DFT results

Calculations on a random distribution of platinum vacancies in PtAl2 [#225] (concentration 17% on the platinum sublattice, 5.8 per 100 sites overall) with GGA-PBEsol yield a shortest distance from Pt to the nearest Pt of 3.91 Å, a shortest distance from Pt to the nearest Al of 2.48 Å and a shortest distance from Al to the nearest Al of 2.64 Å.